Crystal	Symmetry	System	measured	Functional	Remark	Result
Hf3TiO8	Pm-3m	-	-	PBE+U	-	mean electron effective mass 1.74 electron masses
ZnCdAsCl	P-6m2	-	-	PET-OMAD-S (machine-learned potential)	-	formation energy -0.2 eV per atom
CuCrO<sub>2</sub>	C2/m, #12	-	-	optB88-vdW+U	-	net magnetic moment 0.0 μB per atom
SrCaRu2O6	P4/mmm	at 4 GPa	-	PBEsol	doubtful	density of states within about 0.2 eV of the Fermi level 0.504 states/eV per atom; largest spin moment on one atom 0.855 μB
In<sub>7</sub>P<sub>4</sub>As<sub>3</sub>	Cm, #8	(001)-plane biaxial strain: -1.2%	-	PBEsol+D3(BJ)	-	theoretical smallest direct gap 0.392 eV
hexagonal Ag<sub>2</sub>O	P-3m1, #164	-	a = 3.072, c = 4.941 Å (anti-CdI2 type, high-temperature/high-pressure form); Ag2O (Pn-3m): density = 7200 kg/m³	r2SCAN	-	lattice constant a 3.178 Å; lattice constant c 4.883 Å; density 9.011 g/cm³; mean distance to the nearest neighbour 2.314 Å; shortest distance from Ag to its first shell of neighbours 2.314 Å; longest distance from Ag to its first shell of neighbours 2.314 Å
Ge<sub>2</sub>SbGaTe<sub>5</sub>	P3m1, #156	-	-	LDA	-	density of states within about 0.2 eV of the Fermi level 0.294 states/eV per atom
LiAg<sub>7</sub>	Fm-3m, #225	-	-	LDA	without LO-TO splitting	highest zone-center phonon frequency 297 cm⁻¹
AlB2N3	Amm2	at 3 GPa	-	rev-vdW-DF2	-	theoretical band gap 3.1 eV
Zr<sub>2</sub>SSe<sub>3</sub>	C2, #5	constrained to the Sn<sub>2</sub>SSe<sub>3</sub> lattice	-	PBEsol	-	hole mass (harmonic mean over directions) 1.983 m_e
ZrSi4C5	P3m1	-	-	PBEsol	-	hole mass (harmonic mean over directions) 0.254 m_e
InGa<sub>3</sub>Sb<sub>4</sub>	P-4m2, #115	-	Ga0.75In0.25Sb (alloy, F-43m): band gap = 0.5 eV (polycrystal, 300 K, electrical and optical)	PBE0	-	theoretical smallest direct gap 1.388 eV